Calculated properties

* Ga4C3 (R-3m): r²SCAN net spin moment 0.00 μB/atom
* K₂MgSiO₄ (Pca2₁): HSE06 calculated Eg 5.88 eV